Calculated properties

Cs2TeSe2S2 (C2/m) was studied in r2SCAN+rVV10, where its energy above competing phases equals 9 meV/atom.